At the r²SCAN with HSE06 band edges level, AlP(001) with an ErAu overlayer (remark: this method failed its lab check; 4f levels left out) shows a barrier height ΦBn of 0.23 eV and a barrier height ΦBp of 2.03 eV.
According to r²SCAN with HSE06 band edges, InGaP2(001) with a RhGe overlayer (remark: this method failed a lab check: a barrier's change between two contacts on one III–V crystal; this method failed a lab check: a barrier's change between two nitrides or other such compounds on Si or Ge) has a barrier height ΦBn of 0.90 eV and a barrier height ΦBp of 0.83 eV.
At the r²SCAN+rVV10 with HSE06 band edges level, Ibam V6Si5(010) on Fm-3m NaCl(100) (remark: this method failed a lab check: a barrier's change between two metals on one substrate) shows a barrier height ΦBn of 2.11 eV and a barrier height ΦBp of 4.57 eV.
At the r²SCAN with hybrid band edges level, the GaN–amorphous Ge0.9Si0.1O1.71N0.19 interface (remark: a learned potential made the glass; this method failed a lab check: barrier for electrons) shows an electron injection barrier of 1.049 eV.
At the r²SCAN+rVV10 with HSE06 band edges level, P63/mmc La(0001) on R-3 La4Ti3O12(0001) (remark: this method failed a lab check: a barrier's change between two metals on one substrate) shows a barrier height ΦBn of 0.34 eV and a barrier height ΦBp of 4.15 eV.
At the r²SCAN+rVV10 with HSE06 band edges level, D0a Cu3Al(001) on tetragonal K2PdCl4(111) (remark: this method failed a lab check: a barrier's change between two metals on one substrate) shows a barrier height ΦBn of 0.50 eV and a barrier height ΦBp of 2.54 eV.
According to r²SCAN+rVV10 with HSE06 band edges, the Zr(0001)/Hf-terminated SrHfO3(101) interface has a barrier height ΦBn of 1.42 eV.
At the r²SCAN+rVV10 with HSE06 band edges level, rhombohedral Bi(01-12) on trigonal SiO2(01-11) (remark: this method failed a lab check: a barrier's change between two metals on one substrate) shows a barrier height ΦBn of 3.72 eV and a barrier height ΦBp of 4.14 eV.
According to r²SCAN+rVV10 with HSE06 band edges, the TiS3 monolayer/VS2 interface (remark: this method failed a lab check: a barrier's change between two contacts, against spectra) has a barrier height ΦBn of 0.83 eV and a barrier height ΦBp of 0.285 eV.
At the r²SCAN with HSE06 band edges level, Si(110) with a Gd3Si5 overlayer, with segregated Mg (remark: this method failed its lab check; 4f levels left out) shows a barrier height ΦBn of 0.44 eV and a barrier height ΦBp of 0.68 eV.
At the r²SCAN with HSE06 band edges level, 3C-SiC(110) with an YAs overlayer (remark: this method failed its lab check) shows a barrier height ΦBn of 0.59 eV and a barrier height ΦBp of 1.63 eV.
At the r²SCAN with HSE06 band edges level, 3C-SiC(001) with a CoSi overlayer (remark: this method failed its lab check) shows a barrier height ΦBn of 0.39 eV and a barrier height ΦBp of 1.83 eV. In the lab, CoSi on SiC (α) shows a Schottky barrier for electrons of 1.05 eV (n-type, polycrystalline silicide contact).
At the r²SCAN with HSE06 band edges level, Ga2AsP(110) with a HfGa2 overlayer (remark: this method failed its lab check) shows a barrier height ΦBn of 0.94 eV and a barrier height ΦBp of 0.87 eV.
At the r²SCAN+rVV10 with HSE06 band edges level, monoclinic Nb2Se(001) on orthorhombic Al2TiO5(011) (remark: this method failed a lab check: a barrier's change between two metals on one substrate) shows a barrier height ΦBn of 0.58 eV and a barrier height ΦBp of 4.14 eV.
At the r²SCAN with HSE06 band edges level, Pd2B on 4H-SiC(000-1) (remark: this method failed its lab check) shows a barrier height ΦBn of 0.72 eV and a barrier height ΦBp of 2.41 eV.
At the r²SCAN with HSE06 band edges level, 6H-SiC(000-1) with a TiCu2Al overlayer (remark: this method failed its lab check) shows a barrier height ΦBn of 1.28 eV and a barrier height ΦBp of 1.63 eV.
According to r²SCAN+rVV10 with HSE06 band edges, tetragonal Ti2N(110) on cubic GeTe(111) (remark: this method failed a lab check: a barrier's change between two metals on one substrate) has a barrier height ΦBn of -0.06 eV and a barrier height ΦBp of 0.34 eV.
According to r²SCAN+rVV10 with HSE06 band edges, orthorhombic Ag3Sn(100) on columbite-type CaNb2O6(100) (remark: this method failed a lab check: a barrier's change between two metals on one substrate) has a barrier height ΦBn of 2.01 eV and a barrier height ΦBp of 3.27 eV.
At the r²SCAN+rVV10 with HSE06 band edges level, the Cu(001)/BaO-terminated BaSnO3(001) interface shows a barrier height ΦBn of -0.26 eV.
At the r²SCAN with HSE06 band edges level, SiGe(001) with a TaB overlayer (remark: this method failed its lab check) shows a barrier height ΦBn of 0.57 eV and a barrier height ΦBp of 0.46 eV.
According to r²SCAN+rVV10 with HSE06 band edges, Pm-3m ZrRu(111) on P-3c1 Mg4Nb2O9(0001) (remark: this method failed a lab check: a barrier's change between two metals on one substrate) has a barrier height ΦBn of 0.61 eV and a barrier height ΦBp of 4.64 eV.
At the r²SCAN with HSE06 band edges level, c-BN(110) with an ErGa3 overlayer (remark: this method failed its lab check; 4f levels left out) shows a barrier height ΦBn of 2.41 eV and a barrier height ΦBp of 3.37 eV.
According to r²SCAN+rVV10 with HSE06 band edges, Cd(0001) on Sr-ended SrSnO3(010) (orthorhombic perovskite structure) has a barrier height ΦBn of 0.60 eV.
According to r²SCAN with HSE06 band edges, Si(110) with a Hf2Ni overlayer (remark: this method failed its lab check) has a barrier height ΦBn of 0.51 eV and a barrier height ΦBp of 0.61 eV.